Computed values

Compound  Symmetry  Case  Functional  Calculated bandgap [eV]
LaCu2F6  C2/m, monoclinic  (010)-oriented surface, 8.1 Å film  HISS  1.4